crystal & symmetry & case & functional & remark & volumetric strain [%] \\
\hline
paraelectric LiNbO3 & R-3c & at 3 GPa & DFT-PBEsol & - & -1.869 \\
Nd2NiO4 & I4/mmm & at 6 GPa & DFT-PBE & not the ground state & -3.574 \\
Co4GeSi3 & No. 146 & at 16 GPa & DFT (LDA) & - & -5.630 \\
Li2TaPO6 & No. 83 & at 4 GPa & DFT-PBE & - & -2.079 \\
Tl3Al3P3SbAs2 & No. 157 & at 2 GPa & DFT-PBEsol & - & -3.018 \\
Mg2SnSiN4 & No. 82 & at 4 GPa & DFT-PBEsol & - & -2.457 \\
GeSb2Se4 & No. 119 & at 1 GPa & DFT-PBE & - & -1.863 \\
Ru2NiGe2Si & P3m1 & at 9 GPa & DFT-PBEsol & - & -3.746 \\
SnGe2Si5 & No. 156 & at 6 GPa & DFT-r2SCAN & - & -6.367 \\
RuCoAl2 & No. 123 & at 6 GPa & DFT-PBEsol & - & -2.736 \\
NaLiB2O4 & No. 82 & at 6 GPa & DFT-PBE & - & -3.695 \\
CaMnSO2 & No. 123 & at 6 GPa & DFT (LDA) & - & -3.873 \\
Mo3ReS8 & No. 187 & at 1.5 GPa & r2SCAN+D3(BJ) & - & -2.911 \\
ZrSnSe4 & P-4m2 & at 3 GPa & DFT-PBE & - & -4.855 \\
BiRuLa2O6 & R3 & at 10 GPa & DFT-PBE & doubtful: the cells may differ in a second way, such as a distortion that only some of them made, so their differences needn't come from the stated change & -9.457 \\
CaCu5-type LaCo5 & - & at 6 GPa & DFT-PBEsol & - & -3.683 \\